DFT results

When InBiS2 (space group R-3m) is calculated with DFT (PBEsol), the density of states within about 0.4 eV of the Fermi level is 0.156 states/eV per atom. When Cl substituting for O (next to 1 Ge) in Ba2MgGe2O7 (space group P-421m) (1 in 14) is calculated with DFT (r2SCAN), the net spin moment of the cell is 1 μB and the largest spin moment on one atom is 0.145 μB. When the K₂MgGeS₄(100) surface (space group I4̄2m) (11.4 Å thick film) is calculated with DFT (r2SCAN), the ionization energy is 6.3 eV. When Hf replacing Nb (site 1 of 2) in ZrNb₂WN₄ (space group P3m1) (sublattice concentration 1/8) is calculated with DFT (PBEsol), the substitution energy is -1.0 eV. When the CuCd₂InS₄(100) surface (space group I4̄2m) (8.5 Å thick film) is calculated with hybrid DFT (HSE06), the computed smallest direct gap is 2.168 eV. When an isolated sheet of Ga₂SeS (space group Imm2) (1L) is calculated with rev-vdW-DF2, the ionization energy is 6.2 eV. We ran DFT (r2SCAN) on a neutral Rh-on-B antisite in rhodium monoboride (RhB) (space group P6₃/mmc) (supercell of 32 atoms) and found that its density of states within about 0.4 eV of the Fermi level is 0.309 states/eV per atom. When VMo (space group Pm-3m) is calculated with DFT (PBEsol) (remark: without LO-TO splitting), the highest zone-center phonon is 299 cm⁻¹. We ran hybrid DFT (HSE06) on the (100) surface of GaAl4As3Sb2 (space group I-4m2) (8.3 Å film) and found that its ionization energy is 5.3 eV. We ran DFT (PBEsol) on the BaN₃Cl(010) surface (space group P2₁/m) (8.9 Å thick film) and found that its surface energy is 0.3 J/m². When Bi7SbS12 (space group Pm) is calculated with PBEsol+D3(BJ) (remark: doubtful: it includes the strain energy of another functional's geometry), the formation energy is -0.5 eV per atom. When As replacing Ti in anti-CdI2-type dititanium oxide (sublattice concentration 1/18) is calculated with SevenNet-0 (machine-learned potential), the substitution energy is 1.6 eV. We ran hybrid DFT (HSE06) on the RhNiCuZn(110) surface (space group F4̄3m) (6.1 Å thick film) (remark: doubtful) and found that its work function is 4.6 eV. When Cu₈As (space group I4/mmm) is calculated with MACE-MPA-0 (machine-learned potential) (remark: without LO-TO splitting), the highest zone-center phonon is 199 cm⁻¹. When S replacing Se in Hf₄SnC₂Se (space group P6̄m2) (sublattice concentration 1/4) is calculated with HSE12s, the density of states within about 0.4 eV of the Fermi level is 0.257 states/eV per atom. When the SrCuMnSe₃(110) surface (space group Cmcm) (7.5 Å thick film) is calculated with DFT (PBEsol), the surface energy is 0.5 J/m². We ran DFT (r2SCAN) on As substituting for O (site 2 of 2) in MgTa2O6 (space group P42/mnm) (1 in 24) and found that its net spin moment of the cell is 1 μB and its largest spin moment on one atom is 0.420 μB. When a neutral Ta vacancy defect in Ti₄TaC₄ (space group I4/m) (supercell of 36 atoms) is calculated with hybrid DFT (HSE06), the density of states within about 0.4 eV of the Fermi level is 0.266 states/eV per atom. We ran DFT (r2SCAN) on Sr5Ca (space group P4/mmm) and found that its volume is 54 Å³ per atom. We ran HSE12 on the Ni₂InTe(100) surface (space group Pbcm) (7.9 Å thick film) (remark: doubtful) and found that its density of states within about 0.2 eV of the Fermi level is 0.381 states/eV per atom. We ran DFT (PBEsol) on a neutral O vacancy defect (site 3 of 4) in kaliochalcite (KH₃Cu₂S₂O₁₀) (36-atom host supercell, chemical potentials taken from the elemental phases) and found that its formation energy is 2.7 eV. When the (11-20) surface of CoWP2 (space group P63/mmc) (6.5 Å film) is calculated with DFT (LDA) (remark: doubtful), the density of states within about 0.2 eV of the Fermi level is 0.742 states/eV per atom. When the KHO(010) surface (space group P2₁/c) (7.9 Å thick film) is calculated with DFT (r2SCAN), the surface energy is 0.4 J/m². When a neutral S vacancy (site 4 of 6) in Zn7S6Se (space group R3m) (42-atom cell, from the pure elements) is calculated with r²SCAN+D3(BJ)-ATM, the formation energy is 4.2 eV.